First-principles data

Formula, System, Functional, Remark, Oxygen K-edge XAS onset (0.25 Mb cross-section threshold) [eV], O K-edge XAS centroid (528–548 eV) [eV], Location of the 1st of 3 maxima in the O K-edge absorption cross-section [eV], Position of the 2nd of 3 oxygen K-edge absorption peaks [eV], O K-edge absorption peak energy (3rd of 3 peaks) [eV]
amorphous InGaZnO4, "O atom (neighbours Zn at 1.89 Å (which has 4 O), Zn at 1.94 Å (4 O), Ga at 2.01 Å (5 O), In at 2.34 Å (6 O)), defect-free, quenched sample 2, 1 eV broadening, energy scale calibrated to ZnO's measured peak", LAK with a full core hole on r2SCAN geometries, such values missed their lab check; a learned potential made the glass, 532.27, 538.77, 533.9, 537.8, 543.9